First-principles data

Q: What does scalar-relativistic PBE0 give for a neutral Al atom interacting with a neutral Ge atom in vacuum (lowest electronic state found, relative to the separate atoms) (remark: not checked against measurements)?
A: The interaction energy (1.1 Å apart) is 43.99 eV, the interaction energy (1.2 Å apart) is 29.93 eV, the interaction energy (1.3 Å apart) is 20.26 eV, the interaction energy (1.4 Å apart) is 13.46 eV, the interaction energy (1.5 Å apart) is 8.603 eV and the interaction energy (1.6 Å apart) is 5.141 eV.

Task: estimate the scalar-relativistic LDA result for an isolated pair of neutral Ga and Tl atoms (lowest electronic state found, relative to the separate atoms) (remark: not checked against measurements; lacks spin-orbit coupling, which matters here).
Answer: interaction energy (1.8 Å apart) 4.039 eV, interaction energy (2 Å apart) 0.400 eV, interaction energy (2.2 Å apart) -1.100 eV and interaction energy (2.4 Å apart) -1.631 eV